At the r2SCAN+rVV10 level, tetragonal Cu2FeInTe4 (I-4, No. 82) shows a main component Vzz of the EFG tensor at Te of 19.3 ×10²¹ V/m² and an asymmetry parameter of the electric field gradient at Te of 0.31.
At the DFT-r2SCAN level, orthorhombic NiPtZn2 (Pmmn, No. 59) shows a 400–700 nm absorption cross section per volume of a sphere in water in the small-particle limit of 19 μm²/μm³ and a 700–1350 nm absorption cross section per volume of a sphere in water in the small-particle limit of 5.9 μm²/μm³.
At the DFT-r2SCAN level, LaMoO4Br (Pc) shows a band gap pressure coefficient of 45.1 meV/GPa, a calculated bandgap volume deformation potential αV of -3.12 eV, a calculated rate of change of the minimum vertical gap with the natural logarithm of volume of -3.12 eV and a bulk modulus of 69.1 GPa.
At the DFT-r2SCAN level, Ti2MoC3 (Pnma) shows an unscreened plasma energy of the conduction electrons of 4.01 eV, a minimum Drude plasma frequency over polarization directions of 2.56 eV, a lowest plasmon energy of 12.54 eV, a solar absorptance of an opaque sample of 45 %, a luminous transmittance of a 10 nm thick film of 32 % and a width of the energy range where the principal components of Re ε differ in sign of 0.00 eV.
According to r2SCAN+rVV10, orthorhombic Sm8CrTe13Cl (Cmc21, No. 36) has a formation energy from the elements of -1.66 eV per atom.
According to r2SCAN+U, monoclinic Y2MgCoO6 (P21/c, No. 14) has a net spin moment of 0.00 μB/atom.
According to DFT-r2SCAN, rhombohedral PdAuS2 (R-3m, No. 166) has a 400–700 nm absorption cross section per volume of a sphere in water in the small-particle limit of 16 μm²/μm³ and a 700–1350 nm absorption cross section per volume of a sphere in water in the small-particle limit of 8.2 μm²/μm³.
According to DFT-HSE06, orthorhombic La2SiN3 (Cmce, No. 64) has a calculated E_gap of 0.00 eV.